| compound | space group | theory | result |
|---|---|---|---|
| monoclinic YAs₃S₆ | P2₁/m | r2SCAN+rVV10 | field gradient Vzz (Y) -1.45 ×10²¹ V/m²; field gradient's asymmetry (Y) 0.77 |
| triclinic C₉H₁₁BrN₂O₃ | P1̄ | r2SCAN+rVV10 | field gradient Vzz (Br) 76.7 ×10²¹ V/m²; field gradient's asymmetry (Br) 0.03; quadrupole coupling size (Br) 572 MHz; highest NQR line (Br) 286 MHz |
| C16H12FeN8 | C2/c | r2SCAN+rVV10 | field gradient Vzz (Fe) 3.32 ×10²¹ V/m²; field gradient's asymmetry (Fe) 0.82 |
| Ca2LaCu | P4mm | r²SCAN | field gradient Vzz (La) -4.80 ×10²¹ V/m²; field gradient's asymmetry (La) 0.00; quadrupole coupling size (La) 23.9 MHz; highest NQR line (La) 5.13 MHz; field gradient Vzz (Cu) 0.30 ×10²¹ V/m²; field gradient's asymmetry (Cu) 0.00 |
| monoclinic CrLi₃O₄ | Pc | r2SCAN+U | field gradient Vzz (Cr) 9.76 ×10²¹ V/m²; field gradient's asymmetry (Cr) 0.25; quadrupole coupling size (Cr) 35.4 MHz; highest NQR line (Cr) 17.9 MHz |
| hexagonal SnCu₂Y | P6₃/mmc | r²SCAN | field gradient Vzz (Sn) 2.59 ×10²¹ V/m²; field gradient's asymmetry (Sn) 0.00 |
| TlZr2TaO8 | Cmmm | r²SCAN | field gradient Vzz (Tl) -23.3 ×10²¹ V/m²; field gradient's asymmetry (Tl) 1; field gradient Vzz (Zr) 9.12 ×10²¹ V/m²; field gradient's asymmetry (Zr) 0.07; quadrupole coupling size (Zr) 38.8 MHz; highest NQR line (Zr) 11.6 MHz |
| Zr2CuGe2 | C2/m | r²SCAN | field gradient Vzz (Cu) -1.56 ×10²¹ V/m²; field gradient's asymmetry (Cu) 0.76; quadrupole coupling size (Cu) 8.31 MHz; highest NQR line (Cu) 4.53 MHz |